With r2SCAN, we obtain for Li4IrO4 (I4/m) (remark: without LO-TO splitting) a top optical phonon of 727 cm⁻¹.

With derived from VASP (r2SCAN) and from the RPA on formation and cohesion (on r2SCAN's orbitals), we obtain for Cu3VO4 (C2/c) an excess of the RPA's formation energy over the functional's of 0.07 eV per atom.

With r2SCAN, we obtain for GaSi3N5 (Pna2_1) a density of 3.80 g/cm³, an energy above competing phases of 52 meV/atom and a cohesive energy of 5.62 eV/atom.

Calculations on the Rb6As2TeSe3S4 (010) surface (P-1) with r2SCAN yield an ionization potential of 4.00 eV.

Calculations on Er4MgCo (F-43m) with r2SCAN (remark: 4f moments left out) yield a net moment of 0.00 μB per atom.

With r2SCAN, we obtain for BaSrY2S5 (C2/m) an energy of formation of -2.41 eV per atom.

Calculations on SbS2 (P2_1) with r2SCAN+rVV10 yield a net moment of 0.00 μB per atom.

Calculations on LiNbFeGa (F-43m) with PBEsol yield a shear modulus of 82 GPa and a Young's modulus of 207 GPa.

With r2SCAN, we obtain for Mn2CoNi2Si (C2/m) a shear modulus of 99 GPa and a Young's modulus of 245 GPa.

Calculations on Zr6CO8Se2 (P-3m1) with r2SCAN+rVV10 yield an energy of formation of -2.99 eV per atom.

Calculations on Li4O (P-3m1) with r2SCAN yield a density of 1.08 g/cm³, an energy above competing phases of 13 meV/atom, a cohesive energy of 3.01 eV/atom and a states at Fermi level of 0.19 per eV per atom.

Calculations on Nb7B2 (Cmmm) with r2SCAN yield a net moment of 0.00 μB per atom.

Calculations on Ir2PdGe (P21/m) with r2SCAN yield a density of 15.52 g/cm³, an energy above competing phases of 88 meV/atom, a cohesive energy of 5.75 eV/atom and a states at Fermi level of 0.57 per eV per atom.

With r2SCAN, we obtain for Hf5C2 (Cm) a theoretical band gap of 0.00 eV.

With r2SCAN+U, we obtain for Al2Ti3O5 (P-3) (non-spin-polarized) a density of 4.31 g/cm³ and a states at Fermi level of 0.469 per eV per atom.

With r2SCAN, we obtain for Ba5Tc6O18 (P-6m2) a largest atomic moment of 1.39 μB, a magnetisation of 0.00 T and a size of the spin polarisation at Fermi level of 0.00 %.

Calculations on Li2BeCl4 (Fddd) with r2SCAN yield a volume of 20.9 Å³ per atom.

With r2SCAN+rVV10, we obtain for Ru2SiO7 (P2) an energy of formation of -1.64 eV per atom.

With a photovoltaic cell's simulation (drift-diffusion, with HSE06's gap and AMSET on r2SCAN's bands), we obtain for Li2HgSnSe4 (Pmn2_1) (light: lamp, lifetime: 1, gap: HSE06, bands: semilocal) a cell efficiency under the lamp of 26.0 %, an open-circuit voltage under the lamp of 0.88 V, a short-circuit current per watt under the lamp of 388 mA/W and a fill factor under the lamp of 76 %.

Calculations on LaCuS2 (P3m1) with r2SCAN yield a density of 4.86 g/cm³, an energy above competing phases of 134 meV/atom and a cohesive energy of 5.01 eV/atom. As measured, LaCuS2 (monoclinic, P21/c) has a density of 5.29 g/cm³ (single crystal, directly measured density).

Calculations on the LiBe4P3 (041) surface (Cmcm) with r2SCAN yield a surface energy of 0.54 J/m².

With r2SCAN, we obtain for AlBO3 (P-3m1) a density of 3.36 g/cm³, an energy above competing phases of 274 meV/atom and a cohesive energy of 6.33 eV/atom.

Calculations on LuY5Cu6Ge6 (P3m1) (no spin) with r2SCAN+rVV10 yield an energy of formation of -0.77 eV per atom.

With r2SCAN, we obtain for Sr4Ca2Pb2NF (I4/mmm) a volume of 27.3 Å³ per atom.